Computed values

Task: estimate the r2SCAN result for the (11-20) face of AsB2Nb4Sn (space group #187) (8.3 Å thick).
Answer: electron work function 3.9 eV

Task: estimate the PBEsol result for the (11-20) face of ordered MnAs0.5Sb0.5 (space group #187) (3.7 Å thick).
Answer: electron work function 4.6 eV

Task: estimate the HSE06 result for a (100) thin film of BaMnN3 (slab thickness of about 8 Å, indexed in the ordered cell, Mn atoms nearest the surface replaced with Tc).
Answer: electron work function 3.8 eV

Task: estimate the r2SCAN result for the (001) surface of CaCrO3 (space group Pnma) (7.8 Å film) (remark: not the ground state).
Answer: electron work function 5.2 eV

Task: estimate the PBEsol result for a (10-10) thin film of O6Ti2W (slab thickness of about 13 Å, indexed in the ordered cell, Ti atoms nearest the surface replaced with V).
Answer: electron work function 3.3 eV

Task: estimate the PBEsol result for the (110) face of NbW (space group #38) (8.3 Å thick).
Answer: electron work function 4.0 eV

Task: estimate the r2SCAN+SOC result for the (10-10) face of LaMgPd (space group #189) (19.8 Å thick).
Answer: electron work function 2.7 eV

Q: What does HSEsol give for the (110) face of AuPt2 (space group #139) (5.9 Å thick)?
A: The electron work function is 5.6 eV.